Simulation summary

At the HSE06 with spin-orbit coupling where it matters, at 300 K level, Ca2ZnN2 [I4/mmm] shows a HSE06 electron DOS mass of 4.84 m_e. According to HSE06 with spin-orbit coupling where it matters, at 300 K, PtSi3P2 [P1] (carriers: electrons) has a HSE06 electron DOS mass of 0.37 m_e. At the HSE06 with spin-orbit coupling where it matters, at 300 K level, Y3InO6 [Ia-3] (carriers: electrons) shows a HSE06 electron DOS mass of 0.38 m_e. At the HSE06 with spin-orbit coupling where it matters, at 300 K level, Lu3Ga5O12 [Ia-3d] shows a HSE06 electron DOS mass of 0.32 m_e.